DFT results

SnWMoSe6 in #156 / LDA (remark: doubtful) / electronic DOS in a window of about ±0.2 eV centered on the Fermi energy 0.338 states/eV per atom
Co3NiHf4 in #229 / PET-OMat-S (machine-learned potential) / compression modulus 147 GPa
CoAs6Te2 in #189 / LDA / formation energy 0.19 eV atom⁻¹
Sr2TiNbO6 in #123, +1.5% (001) biaxial strain / r2SCAN / out-of-plane strain ε⊥ for the (001) orientation -0.774 %
Ta2O5 in #65, -1.2% (010) biaxial strain / PBEsol / longest O bond length in the first coordination shell 2.213 angstrom / out-of-plane strain ε⊥ for the (010) orientation 0.774 %
KLaZrNbO6 in F-43m, at 2.5 GPa / r²SCAN+rVV10 / electronic DOS in a window of about ±0.2 eV centered on the Fermi energy 0.241 states/eV per atom
Mn6PbCSn3 in #194 / PBE / maximum local spin moment 2.140 μ_B
MnPt2Pd9 in #164 / SevenNet-l3i5 (machine-learned potential) / second-order elastic constant C44 49.56 GPa / νH 0.346 / polycrystalline longitudinal sound velocity 4.456 km s⁻¹ / polycrystalline transverse sound velocity 2.161 km s⁻¹ / θD from the mean sound velocity 291.3 K
hcp Ni, +3% (0001) biaxial strain / PBEsol / lattice parameter a 2.520 angstrom / lattice constant c 3.922 angstrom / crystal density 9.036 g/cm3 / average nearest-neighbour interatomic distance 2.442 angstrom / distance from nickel to the closest atom in its first coordination shell 2.442 angstrom / longest Ni bond length in the first coordination shell 2.520 angstrom [lab value: unstrained Ni (fc cubic, Fm-3m): density = 8.91 g/cm³ (293 K); unstrained Ni (hexagonal, P63/mmc): a = 2.5, c = 4.09 Å (condensed from nickel vapour)]
In5Al2SbAs6 in #44 / PET-OMAD-S+D3(BJ) (machine-learned potential) / compression modulus 60 GPa
YH2Cl in #191 / GW (G₀W₀@PBE) / computed band gap Eg 1.59 eV
AlN in Fm-3m, +1.6% biaxial strain in the (111) plane, other dimensions held / GW (G₀W₀@PBE) / computed band gap Eg 5.60 eV [lab value: unstrained AlN (P63mc): band gap = 6.0 eV (direct)]
ZrSi2O6 in #5, -1% axial strain in the [100] direction / PBE / computed direct band gap 5.398 eV
Ti2TaMoSe8 in Pmm2, +2.4% biaxial strain in the (010) plane, other dimensions held / LDA / computed band gap Eg 0.00 eV
cubic PbHfO3 in #221, 2 GPa / PBEsol (remark: doubtful) / hole effective mass mh* harmonically averaged over directions 1.594 m₀
kappa-Co3AlC in Pm-3m / LDA (remark: doubtful: it includes the strain energy of another functional's geometry) / formation energy -0.32 eV atom⁻¹
Nb3Mo2CN4 in #38, -1.5% (001) biaxial strain / PBE / V/N 10.4 Å3/atom
HfZrTi2O8 in #6, -2% axial strain in the [001] direction / RPBE / electron effective mass m* 0.99 m₀
2H-SiC in P63mc / GFN1-xTB (tight binding) / electron effective mass m* 0.55 m₀ [lab value: SiC (phase not stated): electron mass = 0.6 m_e (mean value)]
CuPt-type InGaP2, -1% (0001) biaxial strain / GFN1-xTB (tight binding) / ΔE vs. the undeformed cell 2.049 meV atom⁻¹ / half-trace of the in-plane stress tensor (compression negative) -1.396 GPa
h-BN, uniaxial ε_[0001] = +3%, ε⊥ = 0 / non-SCC DFTB+LJ (tight binding) (remark: doubtful) / hole effective mass mh* harmonically averaged over directions 0.945 m₀
Sn2Ga2Te5 in #164 / rVV10 / formation energy -0.20 eV atom⁻¹
GeSi2O6 in C222, at 8 GPa / PET-OMat-S+D3(BJ) (machine-learned potential) / V/N 13.7 Å3/atom
Mn3B in Cmcm / PBEsol (remark: doubtful) / computed band gap Eg 0.00 eV
hcp Re in #194, -1.6% axial strain in the [1-100] direction / LDA (remark: doubtful) / average vF 5.158 10⁵ m/s
RbNa3Mn2F12 in #115 / PBE+U / total magnetic moment per atom 0.33 μB per atom
In2GaAlN4 in #7, -0.8% (001) biaxial strain / LDA / computed direct band gap 1.008 eV
MoS2, 2D sheet, -1.6% in-plane biaxial strain / HSE06 / ionization potential 6.30 eV
GaBP2 in #115 / PBE / V/N 15.9 Å3/atom
CuZr in #221, +3% (111) biaxial strain / PET-OMat-S (machine-learned potential) / frequency of the lowest Γ-point optical mode (negative values denote imaginary frequencies) 130.9 1/cm
GdNi9Ge4 in #140 / PBE+U / V/N 13.2 Å3/atom
Bi2Se2Te, 2D sheet, +1.6% in-plane biaxial strain / RPBE+D3 / EA 4.89 eV